PBEsol gives VWO5 (I4mm) (on the lattice of GeWO5) an average nearest-neighbor distance of 1.799 Å and an average V-site bond length (5 nearest neighbors) of 1.805 Å.
PBEsol gives BrCsGeI5Rb (Imm2) (in the unit cell of CsRbSnBrI5) an average nearest-neighbor distance of 2.983 Å and an average Ge-site bond length (6 nearest neighbors) of 2.721 Å.
PBEsol gives SbY (Fm-3m) (in the unit cell of ScSb) an average nearest-neighbor distance of 2.904 Å and an average Y-site bond length (6 nearest neighbors) of 2.904 Å.
PBE predicts that WNb2 (P-3m1) (+1% biaxial strain in the (0001) plane, other dimensions held) has an average nearest-neighbor distance of 2.832 Å, a shortest Nb nearest-neighbour distance of 2.832 Å and a longest Nb bond length in the first coordination shell of 2.844 Å.
PBEsol gives GeMg2N4Si (Pc) (+3.6% axial strain along [100] at fixed cross-section) an average nearest-neighbor distance of 1.862 Å, a shortest N nearest-neighbour distance of 1.760 Å and a longest N bond length in the first coordination shell of 2.162 Å.
r2SCAN gives alpha-Ga2O3 ((0001) plane strained biaxially by +2.4%, remaining dimensions unchanged) an average nearest-neighbor distance of 1.960 Å, a shortest Ga nearest-neighbour distance of 1.960 Å and a longest Ga bond length in the first coordination shell of 2.107 Å.
PBEsol gives Si2GeO6 (C222) (+2.4% biaxial strain in the (100) plane, other dimensions held) an average nearest-neighbor distance of 1.656 Å, a shortest O nearest-neighbour distance of 1.638 Å and a longest O bond length in the first coordination shell of 1.765 Å.
PBE predicts that Cu2ZnSnSe4 (I-42m) (+4.5% biaxial strain in the (001) plane, other dimensions held) has an average nearest-neighbor distance of 2.540 Å, a shortest Zn nearest-neighbour distance of 2.592 Å and a longest Zn bond length in the first coordination shell of 2.592 Å.
r2SCAN predicts that GeHfO4 (P-4m2) (in the unit cell of HfTiO4) has an average nearest-neighbor distance of 1.954 Å and an average Ge-site bond length (4 nearest neighbors) of 1.932 Å.
r2SCAN predicts that In2O4Pb (Ama2) (+1.5% shear deformation between [001] and [010]) has an average nearest-neighbor distance of 2.080 Å, a shortest In nearest-neighbour distance of 2.041 Å and a longest In bond length in the first coordination shell of 2.090 Å.
r2SCAN predicts that C3Si5 (Cm) (+0.75% shear deformation between [001] and [010]) has an average nearest-neighbor distance of 1.946 Å, a shortest Si nearest-neighbour distance of 1.871 Å and a longest Si bond length in the first coordination shell of 2.251 Å.
PBE predicts that an ultrathin sheet of S4SnTi (both in-plane lattice constants changed by +4.8%) has an average nearest-neighbor distance of 2.523 Å, a thickness t measured between outermost atomic centres of 2.751 Å, a shortest S nearest-neighbour distance of 2.488 Å and a longest S bond length in the first coordination shell of 2.675 Å.
PBEsol predicts that Fe2Ni2O (Cmmm) (+1.5% axial strain along [001] at fixed cross-section) has an average nearest-neighbor distance of 1.972 Å, a shortest Ni nearest-neighbour distance of 1.914 Å and a longest Ni bond length in the first coordination shell of 1.914 Å.
PBE predicts that CCo2OPb (Fmmm) (in the unit cell of BaCo2CO) has an average nearest-neighbor distance of 2.067 Å and an average Pb-site bond length (16 nearest neighbors) of 3.271 Å.
PBE gives ClMn2N (P3m1) ((0001) plane strained biaxially by +2.4%, remaining dimensions unchanged) an average nearest-neighbor distance of 2.022 Å, a shortest Cl nearest-neighbour distance of 2.475 Å and a longest Cl bond length in the first coordination shell of 2.514 Å.
PBEsol predicts that CeTi (R-3m) (in the unit cell of CeHf) has an average nearest-neighbor distance of 3.171 Å and an average Ti-site bond length (12 nearest neighbors) of 3.212 Å.
PBEsol predicts that FNa (Fm-3m) (in the unit cell of AgF) has an average nearest-neighbor distance of 2.440 Å and an average Na-site bond length (6 nearest neighbors) of 2.440 Å.
PBEsol gives AuHg (P6_3/mmc) (in the unit cell of AuSn) an average nearest-neighbor distance of 2.815 Å and an average Hg-site bond length (6 nearest neighbors) of 2.861 Å.
r2SCAN predicts that an ultrathin sheet of GaTe (in the unit cell of GaSe) has an average nearest-neighbor distance of 2.501 Å, a thickness t measured between outermost atomic centres of 5.219 Å and an average Te-site bond length (3 nearest neighbors) of 2.588 Å.
r2SCAN gives an ultrathin sheet of Al4S2SeTe an average nearest-neighbor distance of 2.378 Å, a thickness t measured between outermost atomic centres of 5.116 Å, a unit cell dimension a of 3.757 Å, a cell length b of 6.457 Å and an average Al-site bond length (4 nearest neighbors) of 2.474 Å.
r2SCAN gives GaInO3 (R32) (+1.5% axial strain along [0001] at fixed cross-section) an average nearest-neighbor distance of 2.040 Å, a shortest In nearest-neighbour distance of 2.098 Å and a longest In bond length in the first coordination shell of 2.283 Å.
r2SCAN predicts that BaHfO6SrTi (Cm) (+2% axial strain along [001] at fixed cross-section) has an average nearest-neighbor distance of 2.164 Å, a shortest Ba nearest-neighbour distance of 2.846 Å and a longest Ba bond length in the first coordination shell of 2.976 Å.
PBE gives Sr2LaRuO6 (R-3) (+3% biaxial strain in the (11-20) plane, other dimensions held) an average nearest-neighbor distance of 2.161 Å, a shortest O nearest-neighbour distance of 2.000 Å and a longest O bond length in the first coordination shell of 2.015 Å.
PBE predicts that CdZnO2 (R3m) (+3% biaxial strain in the (10-10) plane, other dimensions held) has an average nearest-neighbor distance of 2.078 Å, a shortest Zn nearest-neighbour distance of 2.003 Å and a longest Zn bond length in the first coordination shell of 2.118 Å.
PBE gives Al4CuRu (P4/nmm) ((001) plane strained biaxially by +2%, remaining dimensions unchanged) an average nearest-neighbor distance of 2.552 Å, a shortest Cu nearest-neighbour distance of 2.541 Å and a longest Cu bond length in the first coordination shell of 2.591 Å.
PBE+D3(BJ) gives InVSe4 (P2/m) (+4.5% shear strain between [001] and [010]) an average nearest-neighbor distance of 2.520 Å, a shortest V nearest-neighbour distance of 2.482 Å and a longest V bond length in the first coordination shell of 2.501 Å.
rev-vdW-DF2 gives Ge4SSnTe4 (R3m) (+1.5% axial strain along [11-20] at fixed cross-section) an average nearest-neighbor distance of 2.826 Å, a shortest Te nearest-neighbour distance of 2.843 Å and a longest Te bond length in the first coordination shell of 3.248 Å.
PBEsol gives a sheet of PbO (on the lattice of SnO) an average nearest-neighbor distance of 2.270 Å, a thickness t measured between outermost atomic centres of 2.531 Å and an average Pb-site bond length (4 nearest neighbors) of 2.270 Å.
PBEsol predicts that As4CaMgZn4 (P2/m) (+1.5% shear deformation between [100] and [010]) has an average nearest-neighbor distance of 2.561 Å, a shortest As nearest-neighbour distance of 2.474 Å and a longest As bond length in the first coordination shell of 2.961 Å.
PBEsol gives Ni3Si (Pm-3m) ((111) plane strained biaxially by +3.6%, remaining dimensions unchanged) an average nearest-neighbor distance of 2.477 Å, a shortest Ni nearest-neighbour distance of 2.477 Å and a longest Ni bond length in the first coordination shell of 2.535 Å.
PBE predicts that GeIn6N8Zn (P3m1) (+1.12% shear deformation between [1-100] and [0001]) has an average nearest-neighbor distance of 2.039 Å, a shortest Zn nearest-neighbour distance of 2.032 Å and a longest Zn bond length in the first coordination shell of 2.063 Å.
PBEsol gives LiNbO3-type FeO3Ti ((0001) plane strained biaxially by +2.25%, remaining dimensions unchanged) an average nearest-neighbor distance of 1.941 Å, a shortest Fe nearest-neighbour distance of 2.063 Å and a longest Fe bond length in the first coordination shell of 2.151 Å.